{"formula": "Zr₂SiSe₆", "sg": "No. 164", "xc": "r2SCAN+rVV10", "net magnetic moment μ [μ_B/atom]": 0.00}
{"formula": "SiTeSe", "sg": "No. 15", "xc": "r2SCAN+rVV10", "net magnetic moment μ [μ_B/atom]": 0.00}
{"formula": "Fe₃IrCd", "sg": "No. 129", "xc": "DFT-r2SCAN", "net magnetic moment μ [μ_B/atom]": 1.79}
{"formula": "Ta₂ON₂", "sg": "No. 139", "xc": "DFT-r2SCAN", "net magnetic moment μ [μ_B/atom]": 0.00}
{"formula": "La3MoO6", "sg": "C2", "xc": "DFT-r2SCAN", "net magnetic moment μ [μ_B/atom]": 0.00}
{"formula": "Zr₆SnSi₂", "sg": "No. 140", "xc": "DFT-r2SCAN", "net magnetic moment μ [μ_B/atom]": 0.00}
{"formula": "KCuCl3", "sg": "P42/mbc", "xc": "r2SCAN+U", "net magnetic moment μ [μ_B/atom]": 0.00}
{"formula": "Ba₂GeSiP₄", "sg": "No. 61", "xc": "DFT-r2SCAN", "net magnetic moment μ [μ_B/atom]": 0.00}
{"formula": "ZnSiP₂ (zinc silicon diphosphide)", "sg": "No. 115", "xc": "LAK", "net magnetic moment μ [μ_B/atom]": 0.00}
{"formula": "LiFe₂Ni₃Sb₃", "sg": "No. 44", "xc": "DFT-r2SCAN", "net magnetic moment μ [μ_B/atom]": 0.89}
{"formula": "Ga2Te", "sg": "R-3m", "xc": "r2SCAN+rVV10", "net magnetic moment μ [μ_B/atom]": 0.00}
{"formula": "CoS", "sg": "F-43m", "xc": "r2SCAN+rVV10", "net magnetic moment μ [μ_B/atom]": 0.00}
{"formula": "CuHg₂AlS₄", "sg": "No. 82", "xc": "DFT-r2SCAN", "net magnetic moment μ [μ_B/atom]": 0.00}
{"formula": "Ca₃La₂N₄", "sg": "No. 36", "xc": "DFT-r2SCAN", "net magnetic moment μ [μ_B/atom]": 0.00}
{"formula": "NaIn₄As₃", "sg": "No. 164", "xc": "r2SCAN+rVV10", "net magnetic moment μ [μ_B/atom]": 0.00}
{"formula": "SrTiCu", "sg": "P4/nmm", "xc": "DFT-r2SCAN", "remark": "the magnetic order is undecided", "net magnetic moment μ [μ_B/atom]": 0.06}
{"formula": "Gd3Ga5O12", "sg": "Ia-3d", "xc": "DFT-r2SCAN", "remark": "the magnetic order is undecided", "net magnetic moment μ [μ_B/atom]": 0.00}
{"formula": "Cu2NbO3", "sg": "C2/m", "xc": "DFT-r2SCAN", "net magnetic moment μ [μ_B/atom]": 0.00}
{"formula": "Zr₃Mo₄Se₁₄", "sg": "No. 149", "xc": "r2SCAN+rVV10", "net magnetic moment μ [μ_B/atom]": 0.00}
{"formula": "Ni₂Au₂Se₅", "sg": "No. 11", "xc": "r2SCAN+rVV10", "remark": "the magnetic order is undecided", "net magnetic moment μ [μ_B/atom]": 0.04}
{"formula": "MnIn", "sg": "No. 123", "xc": "DFT-r2SCAN", "net magnetic moment μ [μ_B/atom]": 0.00}
{"formula": "PtZnSi", "sg": "No. 216", "xc": "DFT-r2SCAN", "net magnetic moment μ [μ_B/atom]": 0.00}
{"formula": "Cr2Br3Cl3", "sg": "R32", "xc": "r2SCAN+U", "net magnetic moment μ [μ_B/atom]": 0.75}
{"formula": "HgBeO₂", "sg": "No. 199", "xc": "r2SCAN+rVV10", "net magnetic moment μ [μ_B/atom]": 0.00}
{"formula": "HgAlSiSb₃", "sg": "No. 20", "xc": "r2SCAN+rVV10", "net magnetic moment μ [μ_B/atom]": 0.00}
{"formula": "HfPtSi", "sg": "No. 62", "xc": "DFT-r2SCAN", "net magnetic moment μ [μ_B/atom]": 0.00}
{"formula": "La₂Ga₃Ge", "sg": "No. 187", "xc": "DFT-r2SCAN", "net magnetic moment μ [μ_B/atom]": 0.00}
{"formula": "AcThPO₂", "sg": "No. 156", "xc": "DFT-r2SCAN", "net magnetic moment μ [μ_B/atom]": 0.00}
{"formula": "ZrSi2S6", "sg": "P21/c", "xc": "r2SCAN+D4", "net magnetic moment μ [μ_B/atom]": 0.00}
{"formula": "KVO₃ (potassium vanadium trioxide)", "sg": "No. 57", "xc": "r2SCAN+rVV10", "net magnetic moment μ [μ_B/atom]": 0.00}
{"formula": "K₃TlAt₄", "sg": "No. 194", "xc": "r2SCAN+rVV10", "net magnetic moment μ [μ_B/atom]": 0.00}
{"formula": "HgZnSb₂", "sg": "No. 11", "xc": "r2SCAN+rVV10", "net magnetic moment μ [μ_B/atom]": 0.00}